- RuAl(110)/wz-GaN(0001)/RuAl(110) stack in short circuit, 8 cation planes thick, CsCl-type RuAl strained to fit the film, abrupt single-domain model, at the interface that the polarization points toward: r2SCAN+rVV10 (remark: not checked against measurements; the electrode is strained by up to 7.6%; the film reconstructed here) areal density of contacts from the film's Ga to the electrode's Ru 20.5 per nm², shortest length of contacts from the film's Ga to the electrode's Ru 2.64 Å, mean length of contacts from the film's Ga to the electrode's Ru 2.86 Å, areal density of contacts from the film's Ga to the electrode's Al 9.1 per nm², shortest length of contacts from the film's Ga to the electrode's Al 2.70 Å, mean length of contacts from the film's Ga to the electrode's Al 2.76 Å